Calculated properties

We ran HSE06 on Na2LaBiSe4 [No. 10] and found that its calculated minimum vertical band gap is 2.455 eV.

When ordered ZnSe0.125Te0.875 [No. 156] ((10-10) biaxial strain, ε = -1%) is calculated with LDA, the calculated minimum vertical band gap is 0.727 eV.

We ran CAM-B3LYP+SOC on PtN2O2 [No. 166] (at 1 gigapascals) and found that its calculated minimum vertical band gap is 7.380 eV.

When CsAuZnSe2 [No. 67] ([001]–[100] shear strain: +3.38%) is calculated with HSE12, the calculated minimum vertical band gap is 3.135 eV.

When BaAg2SiSe4 [No. 121] ((001) biaxial strain, ε = +1.5%) is calculated with r2SCAN, the calculated minimum vertical band gap is 1.431 eV.

We ran GW (G0W0@PBE) on alpha-lithia (+4.5% axial strain in the [111] direction) and found that its calculated minimum vertical band gap is 7.507 eV.

We ran QSGW on silver aluminum oxide [No. 194] and found that its calculated minimum vertical band gap is 5.140 eV.

When orthorhombic lanthanum tantalate (+2% axial strain in the [010] direction) is calculated with CAM-B3LYP, the calculated minimum vertical band gap is 8.242 eV.

When CdHgZn2Se4 [Cm] (+2% uniaxial strain along [100]) is calculated with LDA+U (remark: doubtful: the gap is so narrow that the bands may be crossed or inverted), the calculated minimum vertical band gap is 0.074 eV.

We ran HSE06 on Mg2In2O5 [No. 160] (+1.5% axial strain in the [0001] direction) and found that its calculated minimum vertical band gap is 3.129 eV.

We ran HSE06 on Ga2AlP2As [No. 8] (+0.8% axial strain in the [100] direction) and found that its calculated minimum vertical band gap is 2.216 eV.

We ran HSE06 on KAsF4 [No. 5] ((001) biaxial strain, ε = +1.5%) and found that its calculated minimum vertical band gap is 6.421 eV.

We ran HISS+SOC on Pb2CaSnTe4 [No. 10] and found that its calculated minimum vertical band gap is 0.172 eV.

We ran B3LYP+SOC on K3ScNb2O8 [No. 164] and found that its calculated minimum vertical band gap is 5.947 eV.

When InGa2Al3Sb6 [No. 156] (ε_biax = +2% in the (11-20) plane, all other strains zero) is calculated with r2SCAN+SOC (remark: doubtful: the gap is so narrow that the bands may be crossed or inverted), the calculated minimum vertical band gap is 0.031 eV.

When Ag2CdGeSe2S2 [P1] is calculated with M06, the calculated minimum vertical band gap is 2.098 eV.

We ran HSE12s on ordered InP0.25Sb0.75 [No. 115] and found that its calculated minimum vertical band gap is 0.346 eV.

We ran revPBE0 on InAl2N3 [No. 119] and found that its calculated minimum vertical band gap is 3.673 eV.

We ran OFR2 on Rb2La2SSe3 [No. 156] (in the unit cell of Cs2La2SSe3) and found that its calculated minimum vertical band gap is 2.692 eV.

When Cs4BaSr3Bi4 [No. 121] ((001) biaxial strain, ε = +1.6%) is calculated with r2SCANh, the calculated minimum vertical band gap is 1.501 eV.

We ran rev-vdW-DF2 on zinc cyanamide [No. 122] (-1.5% axial strain in the [110] direction) and found that its calculated minimum vertical band gap is 3.690 eV.

When Cd2Zn3O5 [Cm] (-2.4% uniaxial strain along [100]) is calculated with HSE06, the calculated minimum vertical band gap is 1.594 eV, the energy relative to the unstrained structure is 3.279 meV atom⁻¹ and the uniaxial stress σ (positive in tension) is -3.185 GPa. Measurements on Cd0.4Zn0.6O (alloy, wurtzite, P63mc) find an optical gap of 2.95 eV (direct, electrodeposited polycrystalline film, optical transmission).

We ran PBEsol on MgCd2BeS4 [Pm] and found that its calculated minimum vertical band gap is 1.896 eV.

We ran HSE06 on MgZn5S4Se2 [No. 156] ((0001) biaxial strain, ε = +2%) and found that its calculated minimum vertical band gap is 2.734 eV.